First-principles data

Calculations on TlVO3 (space group Pbcm) with DFT (r2SCAN) yield a Tl-s weight at the VB edge of 29 %.